Simulation summary

* KNbO3 perovskite, coherent (110) layer, biaxial misfit strain um = -2%, Amm2 phase, pseudo-cubic axes ordered a ≤ b: DFT (PBEsol) (remark: the same calculation in r2SCAN+rVV10 missed its lab check; the cell is polar, so this may be a frozen ferroelectric's response; r2SCAN+rVV10 missed a lab check of how strain shifts anatase's soft mode) frequency of the a-polarised soft phonon 230 1/cm, frequency of the b-polarised soft phonon 230 1/cm, c-axis soft-mode frequency 113 1/cm, proportion of the ionic dielectric response along a arising from the soft phonon 0.32, ratio of the soft-mode dielectric strength to the ionic permittivity along b 0.32, Δε_soft/ε_ion along c 0.95